First-principles data

Ta2NbB6 (P6/mmm) | r2SCAN | bulk elastic modulus: 310 GPa
SrCu2GeS4 (P3121) | HSE06 | calculated smallest valence-to-conduction band separation at the same k-point: 2.45 eV | calculated band-gap energy (incl. SOC): 2.38 eV; vs observed: SrCu2GeS4 (trigonal): band gap = 2.8 eV
(110)-oriented L21 Fe2TaAl surface, NM calculation | r2SCAN | vacuum work function: 4.64 eV
Mg8AlTe6Se3 (P1) | HSEsol | calculated band-gap energy (incl. SOC): 1.17 eV | ρ_calc: 3.75 g cm⁻³ | formation energy with respect to competing phases: 80 meV per atom
(001)-oriented K2NiF4-type Sr2MoO4 surface | r2SCAN (remark: on (001), next to O and Sr) | r2SCAN energy of H2 fragments coadsorbed on neighboring sites: -0.16 eV
Cu2HgGeTeSe3 (Cm) | r2SCAN+rVV10 | calculated band gap: 0.00 eV
Ca3Ga2Hf2SiO12 (I41/acd) | r2SCAN | ΔHf: -3.22 eV/atom
(001)-oriented Na3SbO surface (C2/m) | r2SCAN+rVV10 | surface energy σ: 0.27 J m-2
KBiNiTeO6 (Pc) | r2SCANh | largest atomic magnetic moment: 1.71 Bohr magnetons | μ_0M_s: 0.00 T | FM stabilisation energy against the most favourable competing order: -14 meV per magnetic atom
KGe30MoTe8Se24 (Cm) | r2SCAN+rVV10 | G: 21 GPa | Young's modulus: 53 GPa
(001)-oriented Pd3Tl surface (Pmm2) | r2SCAN | ΔE_ads of undissociated H2O at the r²SCAN level: -0.43 eV
Li3Tl3Cu2In2S10 (C2) | r2SCAN | calculated band gap: 0.51 eV